First-principles data

ωB97X-D3(BJ) gives the gas-phase protolysis RuO(NH2)2F2 + NH3 → RuO(NH2)3F + HF a reaction entropy at 298 K and 1 bar of -6.5 J/(mol K) and a zero-point contribution to the reaction enthalpy of -1.6 kJ/mol. PBEsol (partly with r2SCAN force constants) + T-matrix predicts that a Ba_{Si} center in β-SiC (defect charge +2, spin magnetic moment 4 μ_B) (remark: not checked against measurements; the defect's scattering is probably a little low; a charged defect's resonance can depend on the cell's size; leaves out scattering by the defect's spin or reorientation) has a lowest resonant phonon-scattering frequency (sharp or broad, from the scattering phase shifts) of 2.9 THz. HSE gives Y_{Hf}-Y_{Hf} in m-HfO2 (charge -1, spin 1/2, about C1 symmetry, nucleus: O with 2 Hf at 2.00 to 2.09 Å and 1 Y at 2.17 Å, 2.82 Å from the atom with the most spin) (remark: a lower, rearranged state exists) a net p spin on the atom (in its PAW sphere) of 0.023 electrons. r2SCAN with HSE06 band edges gives Ni on Al's site in Ga3AlP4 (P-43m) (an ordered alloy, in the growth that favours it most, with chemical potentials relative to the elements of -0.66 eV for Ni and -1.19 eV for Al) (remark: not checked against measurements) a formation energy with Fermi level at valence band top (charge +2) of 2.12 eV, a formation energy with Fermi level at valence band top (charge 0) of 1.67 eV, a formation energy with Fermi level at valence band top (charge -1) of 2.57 eV, a formation energy with Fermi level at valence band top (charge -2) of 4.19 eV and a formation energy with Fermi level in mid gap of 1.42 eV. LAK on r2SCAN geometries predicts that an O atom (bonded to 3 In and 1 Ga; 2.95 Å from the defect) at an O vacancy holding one H (charge -1; as H on metal; the missing O was bonded to 2 In and 1 Ga; nearest metals Ga at 1.7 Å, In at 1.8 Å, In at 2.2 Å, Ga at 3.1 Å and Ga at 3.4 Å) in amorphous InGaZnO_x (In/Ga/Zn molar ratio 3/2/1) (remark: such values missed their lab check; a learned potential made the glass; it may ionize in a larger cell; metals trap two of the electrons, and in HSE06 such forms are almost never as stable as charge +1) has a quadrupole coupling C_Q of ¹⁷O of 3.22 MHz. PBE0-D3(BJ)/SMD//B3LYP-D4 predicts that Si-H cleavage, SiH(CH3)2-H cluster for H-rich SiC or SiCO, HF2⁻, aqueous (3 extra explicit H2O, [etchant] = 1 M, direct route, no adduct) (remark: this method missed its lab check; the change with temperature is unreliable) has a log10 of the Eyring rate per bond in s⁻¹ (80 °C, 1 mol/L of etchant) of -1.1. HSE predicts that Cl on O's site next to N on O's site in monoclinic ZrO2 (P21/c) (charge +3, spin 1/2, on the O site with 3 Zr at a mean 2.09 Å and the O site with 3 Zr at a mean 2.09 Å, about C1 symmetry, nucleus: Zr with 6 O at 2.07 to 2.34 Å and 1 N at 2.26 Å, 2.26 Å from the atom with the most spin) (remark: the isotropic part is numerically unsure by about 3 MHz; the isotropic part lacks core polarization) has an isotropic ⁹¹Zr hyperfine coupling a of 6.56 MHz. r2SCAN+rVV10 predicts that a shorted capacitor of polar (Pca21) ZrO2 (001) between Ti-ended TiN(111) electrodes (8 cation planes thick, rock-salt TiN strained to fit the film, abrupt single-domain model, polarization counted from cubic fluorite, with 1/2 O removed and 1/2 N added for each outermost cation at its top interface, polarized away from the top interface, planes counted from the interface that the polarization points away from) (remark: not checked against measurements) has a density of states at the Fermi level in cation plane 1 of 0.11 per eV per cation, a density of states at the Fermi level in cation plane 2 of 0.0085 per eV per cation, a density of states at the Fermi level in cation plane 3 of 0.0011 per eV per cation, a density of states at the Fermi level in cation plane 4 of 0.00076 per eV per cation, a density of states at the Fermi level in cation plane 5 of 0.0032 per eV per cation and a density of states at the Fermi level in cation plane 6 of 0.037 per eV per cation.